DFT results

Within DFT-r2SCAN, the (211) face of half-Heusler AlLiSi (remark: may be polar) is found to have an E_surf of 1.19 J/m^2. The (100) face of CuHg2Te3 in Imm2 was studied in r2SCAN+rVV10, where its E_surf equals 0.39 J/m^2. Within DFT-r2SCAN, the (001) surface of W5Si3 in I4/mcm is found to have an E_surf of 2.43 J/m^2. Within DFT-r2SCAN, the (021) face of scandium digermanide in Cmcm is found to have an E_surf of 1.14 J/m^2. Within DFT-r2SCAN, the (321) face of Fe4MnSi3 in Im-3m is found to have an E_surf of 2.33 J/m^2. The (010) surface of CsNb2S4 in Pnnm was studied in r2SCAN+rVV10, where its E_surf equals 0.30 J/m^2. Within DFT-r2SCAN, the (001) face of AgGaS4Zn2 in I-42m is found to have an E_surf of 0.63 J/m^2. Within DFT-r2SCAN, the (011) face of potassium tetrathiophosphate in Pnma is found to have an E_surf of 0.25 J/m^2. The (10-1) face of As2O7Tl4 in C2/c was studied in r2SCAN+rVV10, where its E_surf equals 0.38 J/m^2. Within DFT-r2SCAN, the (0001) face of Co2Fe7Lu3 in R-3m is found to have an E_surf of 2.00 J/m^2. Within DFT-r2SCAN, the (11-21) face of BLaO5Sn in P3_1 (remark: may be polar) is found to have an E_surf of 1.14 J/m^2. Within r2SCAN+rVV10, the (010) surface of In2Se3 in Cc is found to have an E_surf of 0.48 J/m^2. The (111) face of La2Sb4Zn in P-4m2 was studied in DFT-r2SCAN, where its E_surf equals 0.62 J/m^2. Within DFT-r2SCAN, the (010) surface of Sr4V4O11 in Pm is found to have an E_surf of 1.08 J/m^2. Within DFT-r2SCAN, the (3-2-12) face of GeN3Sr3 in R-3 is found to have an E_surf of 0.68 J/m^2. Within r2SCAN+rVV10, the (01-12) face of Cd2Na7 in P-3m1 (remark: perhaps lowered by a distortion) is found to have an E_surf of 0.32 J/m^2.